Calculated properties

| formula | symmetry | system | method | remark | result |
|---|---|---|---|---|---|
| the reaction CoCp(CO)2* → Co(CO)2* + (Cp)* on Co(0001) | - | - | RPBE//rev-vdW-DF2 | the path may rise further; only an estimate, as no saddle converged | activation barrier from the adsorbed reactant 1.73 eV; energy of the transition state relative to the gas-phase reactant 1.26 eV |
| bixbyite In2O3 | - | yttrium-on-indium substitution (Y_In), C2-symmetric In site, charge +2, no free-carrier scattering | r2SCAN + T-matrix and Boltzmann transport | this method missed its lab check on dopants that give free carriers; the defect's scattering is probably a little low | threshold defect concentration (lowering the lattice thermal conductivity at 300 K by 10%) 5e+19 cm⁻³; threshold defect concentration (lowering the lattice thermal conductivity at 300 K by 50%) 8.3e+20 cm⁻³ |
| amorphous In-Zn mixed oxide with a molar In-to-Zn ratio of 2:1 | - | O atom (bonded to 2 In and 2 Zn at 1.96 to 2.58 Å), defect-free, quenched sample 8 | r2SCAN | such values missed their lab check; a learned potential made the glass | quadrupole coupling C_Q of ¹⁷O 2.74 MHz; field-gradient asymmetry η 0.72 |
| cubic InP | F-43m, cubic | selenium-on-phosphorus substitution complexed with a vacancy on the indium sublattice (Se_P–V_In), charge -1, spin 1/2, about Cs symmetry, nucleus: P with 3 In at 2.55 Å, with the most spin | HSE06 | the isotropic part lacks core polarization | principal ³¹P hyperfine value (smallest in size) 45.5 MHz; principal ³¹P hyperfine value (middle in size) 46.4 MHz; principal ³¹P hyperfine value (largest in size) 764 MHz |
| the reaction Si3H8* → SiH3SiHSiH3* + H* on Si-terminated NiSi2(111) precovered with 15.6 Ni per nm² | - | 1.15 nm² cell | optB88-vdW//rev-vdW-DF2 | the same calculation in rev-vdW-DF2 missed its lab check on clean surfaces' barriers; the barrier may be far too high, as the path may not begin at the reactant's lowest pose; the top lies below the separated reactants or products | energy of the transition state relative to the gas-phase reactant -2.45 eV |
| 3C-GaP | - | nitrogen-on-phosphorus substitution complexed with a silicon-on-gallium substitution (N_P–Si_Ga), charge -1, Cs symmetry, local vibrational mode: the 4th highest of 8, in a phonon gap | r2SCAN | its lab check passed, but had no case like this | isotope shift of the harmonic wavenumber (³⁰Si in place of ²⁸Si at the defect's Si) -2.1 cm-1 |
| Si(111), with one H on each top Si atom, then modified (added HF: 0.9 per nm²) | - | recoil ejection of H from the surface, kick along the outward normal to the H atom, which has 1 H-Si bond to the surface and lies 0.69 Å below the highest atom, 1.15 nm² cell at 0 K, one trajectory after a recoil of 3.647 eV | r2SCAN molecular dynamics | - | rise of the H (at 2.15 fs) 0.53 Å; rise of the H (at 4.97 fs) 1.05 Å; rise of the H (at 9.24 fs) 1.56 Å; rise of the H (at 15.44 fs) 2.06 Å; rise of the H (at 23.7 fs) 2.55 Å; rise of the H (at 34.2 fs) 3.07 Å |
| oxygen vacancy with added hydrogen near the interface between SiO2 and (001) silicon | - | 0.3 Å into the Si from interface 1 | r2SCAN | one site in one model; not checked against measurements | binding energy (positive if bound) relative to a free H atom (charge +1 before and after) 4.73 eV; binding energy (positive if bound) relative to a free H atom (Fermi level at the VBM of Si) 1.78 eV; binding energy (positive if bound) relative to a free H atom (Fermi level at mid-gap of Si) 1.40 eV |
| the aqueous cleavage of the Si-Si bond of SiF3-SiH2PH2 (a cluster model of phosphorus-doped silicon) by HF | - | 3 further explicit waters, etchant at 1 mol/L, associative path | PBE0-D3(BJ)/SMD//B3LYP-D4 | this method missed its lab check | Gibbs energy of the reactant complex relative to the separated reactants (25 °C) 32.2 kJ/mol; Gibbs energy of the first transition state relative to the separated reactants (Si-F forms, Si-O forms and H transfer, 25 °C) 57.5 kJ/mol; Gibbs energy of the intermediate relative to the separated reactants (adduct, 25 °C) 42.1 kJ/mol; Gibbs energy of the second transition state relative to the separated reactants (Si-Si breaks and H transfer, 25 °C) 111.3 kJ/mol; Gibbs energy of the product complex relative to the separated reactants (25 °C) -81.0 kJ/mol |
| bare Cu(100) | - | Cl atom (in ClH2Si; bonded to Si, and to Cu of the surface) of reacted SiH2Cl2 (split into ClH2Si (on Cu) and Cl (on Cu)), coverage 0.99 per nm² | r2SCAN+rVV10 | other products may be lower | bond length Cl-Si 2.17 Å; bond length Cl-Cu (to the surface) 2.56 Å; height above the adsorbate-free surface's top heavy atom 2.4 Å |
| Hf1 O4 Zr1 | Pc, monoclinic | yttrium-on-zirconium substitution complexed with a vacancy on the oxygen sublattice (Y_Zr–V_O), on the O site with 1 Hf + 2 Zr neighbours at a mean 2.11 Å, net spin 1 μB at charge +2 and 0 μB at charge +1 | HSE06 | such barriers missed their lab check, and real ones can be far lower | classical capture barrier from the configuration-coordinate curves (electron capture at charge +2) 1.65 eV |
| Rh/Pd(111) (single adatom, B step, triangular microfacet) | - | - | PBEsol | the adatom is metastable, as it's lower once it enters or rearranges the surface | energy at the step's foot relative to the terrace -1.091 eV |
| monoclinic ZrO2 | P21/c, monoclinic | chlorine-on-oxygen substitution complexed with a lanthanum-on-zirconium substitution (Cl_O–La_Zr), charge +1, spin 1/2, on the O site with 3 Zr at a mean 2.09 Å, about C1 symmetry, nucleus: La with 6 O at 2.25 to 2.46 Å and 1 Cl at 2.84 Å, part of the defect, 3.75 Å from the atom with the most spin | DD-PBE0 on HSE06 geometries | this charge is never the stable one; the isotropic part lacks core polarization | isotropic ¹³⁹La hyperfine coupling a -0.77 MHz; axial ¹³⁹La hyperfine coupling b (A∥ = a + 2b) -0.29 MHz |
| α-cristobalite SiO2(101) with 4.9 single silanols per nm² | - | reaction O-Ni(acac)* + H2O → O-Ni(OH)* + Hacac (co-reactant's ligand exchange; following O-H* + Ni(acac)2 → O-Ni(acac)* + Hacac; the grafted Ni is bonded to one O and one OH of the surface), 1.63 nm² cell | transition-state theory on rev-vdW-DF2//r2SCAN+rVV10 | r2SCAN+rVV10 missed its lab check on barriers; the products lie above the transition state; the saddle may be that of another motion | log10 of the rate constant of crossing the barrier in s⁻¹ (from the adsorbed state, 300 °C) -1.0; log10 of the rate constant of crossing the barrier in s⁻¹ (from the adsorbed state, 400 °C) 1.1 |
| rock-salt GaN co-doped with 25 at.% Ca and 25 at.% Sn (cation basis) | - | stress-free, one quasi-random Ga24Ca12Sn12N48 cell | r2SCAN+rVV10 | - | mean Bader charge of Ga 1.62 e; mean Bader charge of Sn 2.10 e; mean Bader charge of Ca 1.46 e; mean Bader charge of N -1.70 e |
| zinc-blende ZnS | F-43m | Pb on Zn's site, net spin 1 μB at charge +1 and 0 μB at charge 0 | HISS | such values missed their lab check | relaxation energy (charge +1, from the geometry of charge 0) 0.46 eV; Huang Rhys factor (charge +1, from the geometry of charge 0) 14; effective phonon energy (charge +1, along the +1/0 configuration coordinate) 32 meV; relaxation energy (charge 0, from the geometry of charge +1) 0.52 eV; Huang Rhys factor (charge 0, from the geometry of charge +1) 16; effective phonon energy (charge 0, along the +1/0 configuration coordinate) 32 meV |
| beta-Ga2O3 (010) (clean surface) | - | surface Ga atom (bonded to 3 O, and to Cl of the adsorbate; 0.1 Å below the adsorbate-free surface's top heavy atom; one of 2 alike) beside the adsorbed product of the step TiCl4 → TiCl3* + Cl*, coverage 0.73 per nm² | PBEsol ΔSCF on r2SCAN+rVV10 geometries | its lab check passed, but had no case like this; the surface is metastable, as it has a lower form; the product may have lower forms | core-level Ga 2p3/2 binding-energy shift (relative to the substrate's own line) 0.62 eV |
| amorphous In-Ga oxide (In:Ga = 1:5) | - | O atom (neighbours Ga at 1.81 Å (which has 4 O), Ga at 1.92 Å (3 O), In at 2.12 Å (5 O); 2.17 Å from the defect) at an O vacancy (charge 0; the missing O was bonded to 4 Ga; nearest metals Ga at 1.3 Å, Ga at 1.6 Å, Ga at 2.3 Å, Ga at 2.3 Å and Ga at 3.4 Å), 1 eV broadening, energy scale calibrated to ZnO's measured peak | LAK with a full core hole on r2SCAN geometries | such values missed their lab check; a learned potential made the glass | onset of the O K-edge absorption (where the cross-section reaches 0.25 Mb) 531.80 eV; centroid of the O K-edge absorption (over 528 to 548 eV) 538.32 eV; peak energy of the O K-edge absorption (1st of 3 peaks) 535.0 eV; peak energy of the O K-edge absorption (2nd of 3 peaks) 537.3 eV; peak energy of the O K-edge absorption (3rd of 3 peaks) 544.6 eV |
| rutile TiO2 | - | osmium-on-titanium substitution (Os_Ti), charge +1, spin 3/2, about D2h symmetry, nucleus: Ti with 6 O at 1.93 to 2.00 Å, 3.59 Å from the atom with the most spin, mean of 4 alike | DD-PBE0 on HSE06 geometries | - | net spin on the atom (in its Voronoi cell) 0.016 electrons |
| Ge-I | - | substitutional gold impurity (Au_Ge), at the measured lattice, charge -2, spin 1/2, about Cs symmetry, nucleus: Ge with 4 Ge at 2.45 to 2.46 Å, 7.94 Å from the atom with the most spin, mean of 2 alike | PBEsol on HSE06 geometries | not a gapped ground state in this method; sensitive to the k-mesh | net spin on the atom (in its Voronoi cell) 0.018 electrons |
| a single C adatom on Mo(211) | - | - | PBEsol | not checked against measurements | adsorption energy from the free atom (negative if bound) -8.107 eV |
| 3C-SiC | - | carbon-on-silicon antisite complexed with an oxygen-on-carbon substitution (C_Si–O_C), 3C polytype, charge +1, spin 1/2, about C3v symmetry, nucleus: O with 3 Si at 1.84 Å, part of the defect, 2.77 Å from the atom with the most spin | HSE06 | - | net p spin on the atom (in its PAW sphere) 0.003 electrons |
| EtSH adsorbed on fluorinated hexagonal La2O3(0001), with 15.0 F per nm² | - | coverage 0.83 per nm², intact | r2SCAN+rVV10 | one of several forms of this termination; the surface is metastable, as it has a lower form | shortest bond from adsorbate S to surface La 3.11 Å |
| amorphous In-Ga-Zn oxide (In:Ga:Zn = 2:1:3) | - | In atom (bonded to 6 O at 2.08 to 2.59 Å), defect-free, quenched sample 6 | r2SCAN | such values missed their lab check, which had only other elements; a learned potential made the glass; the sign means little, as η is near 1 | quadrupole coupling C_Q of ¹¹⁵In 160 MHz; field-gradient asymmetry η 0.95 |